LAK on r2SCAN geometries predicts that an O atom (bonded to 3 Ga at 1.84 to 2.14 Å) in Ga2O3 (amorphous) (pristine, quenched model 8) (remark: such values missed their lab check; a learned potential made the glass) has a C_Q (e²qQ/h) of ¹⁷O of 4.47 MHz.
r²SCAN gives a single arsenic vacancy near the interface of fully strained Al0.25Ga0.75As on (001)-oriented GaAs (depth in Al0.25Ga0.75As = 7.8 Å relative to interface 2, first-shell neighbours 1×Al, 3×Ga) (remark: one site in one model; a metastable level in HSE06; the same calculation in HSE06 missed its lab check) a (+1/0) charge transition level above the VBM of GaAs of 0.40 eV and a (0/-1) charge transition level above the VBM of GaAs of 0.40 eV.
optB88-vdW//rev-vdW-DF2 predicts that the reaction BF* → B* + F* on Pt(111) (remark: the same calculation in rev-vdW-DF2 missed its lab check) has an activation energy (Ea) relative to the adsorbed reactant state of 3.08 eV.
GGA-PBEsol predicts that S segregated to a substitutional site at the Σ5 (210)[001] STGB in fcc Cu (areal density of 1 S per 0.14 nm² of interface, extension normal to the interface at 0 K, in-plane cell vectors frozen, 30-site bicrystal, minimum width 3.6 Å, interfaces 12 Å apart, strain relative to the S-free bicrystal length, tensile stress positive) (remark: a rearranged structure's, as it has already given way in part) has a normal traction at 7.5% strain of 6.7 GPa, a normal traction at 12% strain of 7.3 GPa, a normal traction at 15% strain of 10.3 GPa and a normal traction at 18% strain of 12.4 GPa.